Simulation summary

HSE06 gives the (110) surface of HfPd2Au (space group P4/mmm) (7.3 Å film) (remark: doubtful) a work function φ of 4.5 eV.
r²SCAN gives a slab cut parallel to the (100) plane of TaV5C4 (thickness: approx. 12 Å, indexing: ordered cell) a work function φ of 4.4 eV.
r²SCAN gives a slab cut parallel to the (001) plane of Cu2Al (film thickness ca. 8 Å, {0001} surface in the underlying hexagonal setting, Ti substitution at the outermost Al positions) a work function φ of 4.6 eV.
r²SCAN predicts that the (100) stannite-type CuZn2InS4 surface (5.4 Å thick) has a work function φ of 5.9 eV.
PBEsol gives the (100) surface of Ag2Al (space group C2/m) (4.9 Å film) a work function φ of 4.5 eV.
HSE12s predicts that the (10-10) PdNi5 surface (space group P-62m) (11.3 Å thick) (remark: doubtful) has a work function φ of 4.1 eV.
r²SCAN predicts that the (0001) Au3Cu3Ga surface (space group P63/m) (11.2 Å thick) has a work function φ of 5.0 eV.
vdW-DF-C09 gives the (110) Sc3Ru2Cu surface (space group P4/mmm) (6.8 Å thick) a work function φ of 3.7 eV.